HSE06 hybrid DFT predicts that the GaNZr3(110) surface [Cmcm, orthorhombic] (12.9 Å thick film) has a computed band gap of 0.0 eV.
HISS predicts that the CrNb3(110) surface [Fm-3m, cubic] (4.5 Å thick film) has a computed band gap of 0.0 eV.
r2SCAN meta-GGA gives the As4BiLa5(110) surface [I4/mmm, tetragonal] (6.2 Å thick film) a computed band gap of 0.3 eV.
DFT (PBEsol) predicts that a (101)-oriented slab of AgMgSc4 (~13 Å thick, outermost Sc replaced by Zr) has a computed band gap of 0.0 eV.